{"formula": "monolayer GaSe-type AlS on a polar monolayer of CuInP2S6", "case": "√3×√3 on 1×1 cells, rotated by 30°, the polar layer strained to fit, the polar layer's dipole towards GaSe-type AlS, which lies on its side with the Cu", "xc": "rev-vdW-DF2", "remark": "not checked against measurements; this method probably binds layers somewhat too strongly", "layer-layer binding energy [meV Å⁻²]": 17.85}